AlMn5Te8 (P3m1) / r²SCAN+rVV10 / crystal density: 5.87 g/cm3 / ΔE vs. competing phases: 31 meV per atom / cohesive energy E_c: 3.41 eV/atom
PtPoO4 (P21/c) / r²SCAN+rVV10 / crystal density: 10.82 g/cm3 / ΔE vs. competing phases: 20 meV per atom / cohesive energy E_c: 4.22 eV/atom
CdI2-type TiBr2 (P-3m1) / rev-vdW-DF2 / crystal density: 4.71 g/cm3 / ΔE vs. competing phases: 88 meV per atom / DOS(E_F): 0.66 per eV per atom; vs experiment: density 4.66 g/cm³ (CdI2 type, X-ray diffraction)
FeNiSr2O6 (P4/mmm) / r2SCAN meta-GGA / crystal density: 5.84 g/cm3 / ΔE vs. competing phases: 71 meV per atom / cohesive energy E_c: 5.04 eV/atom / DOS(E_F): 0.33 per eV per atom
KCsF2 (Fd-3m) / r²SCAN+rVV10 / crystal density: 3.94 g/cm3 / cohesive energy E_c: 3.79 eV/atom
rutile NbO2 / DFT (PBE) / crystal density: 5.77 g/cm3 / ΔE vs. competing phases: 33 meV per atom / cohesive energy E_c: 6.92 eV/atom / DOS(E_F): 0.53 per eV per atom; vs experiment: density 5.9 g/cm³ (rutile type); NbO2 (tetragonal, I41/a): cohesive energy 6.9272 eV per atom (0 K)
WNbI2Cl4 (P-1) / r²SCAN+U+rVV10 / crystal density: 4.71 g/cm3 / ΔE vs. competing phases: 105 meV per atom
LiNdSe2 (R-3m) / r²SCAN+rVV10 / crystal density: 5.22 g/cm3 / ΔE vs. competing phases: 6 meV per atom
SrPb3 (R-3m) / r2SCAN meta-GGA / crystal density: 9.23 g/cm3 / ΔE vs. competing phases: 22 meV per atom / cohesive energy E_c: 2.99 eV/atom / DOS(E_F): 0.44 per eV per atom
BaAgF6 (C2/m) / r2SCAN meta-GGA / crystal density: 5.00 g/cm3 / ΔE vs. competing phases: -43 meV per atom / cohesive energy E_c: 3.53 eV/atom
MgLiF3 (Pnma) / r2SCAN meta-GGA / crystal density: 2.99 g/cm3 / ΔE vs. competing phases: 36 meV per atom / cohesive energy E_c: 4.72 eV/atom
Ta2Y3N6 (I4/mmm) / r2SCAN meta-GGA / crystal density: 7.84 g/cm3 / cohesive energy E_c: 6.78 eV/atom / DOS(E_F): 0.11 per eV per atom
CdI2-type VCl2 (P-3m1) / r²SCAN+U+rVV10 / crystal density: 3.13 g/cm3 / ΔE vs. competing phases: -226 meV per atom; vs experiment: density 3.09 g/cm³ (hexagonal)
CuSBr (P21/c) / r²SCAN+D4 / crystal density: 4.06 g/cm3 / ΔE vs. competing phases: 142 meV per atom
Mn4SrO5 (P-1) / r²SCAN+U / crystal density: 5.30 g/cm3 / ΔE vs. competing phases: 62 meV per atom
Po2S (R3m) / r²SCAN+rVV10 / crystal density: 7.89 g/cm3 / ΔE vs. competing phases: 11 meV per atom / cohesive energy E_c: 2.66 eV/atom